reaction Ru(dmbd)(CO)3* → Ru(CH3C(CH)C(CH2)CH3)(CO)3* + H* on Ru(10-15) precovered with 5.9 O per nm², 1.69 nm² cell, dmbd: 2,3-dimethylbutadiene | RPBE//rev-vdW-DF2 (remark: the search may have missed a lower arrangement of the layer; the clean surface was searched harder than the layer; it binds differently on the clean surface) | energy of the transition state less that on the clean surface, both relative to the gas: 2.50 eV